Simulation summary

substitutional In on the Mo site in freestanding 2H-MoSe2 monolayer
functional: r2SCAN+rVV10
most stable charge with Fermi level in mid gap: 0.00 e

Tb-doped polar orthorhombic HfO2 (Pca2₁) with Tb on 12.5% of cation sites and charge-compensating vacancies on 3.12% of O sites, 0 GPa, Hf28Tb4O62 quasirandom supercell, single configuration
functional: r2SCAN+rVV10
remark: not checked against measurements
mean optical permittivity: 4.61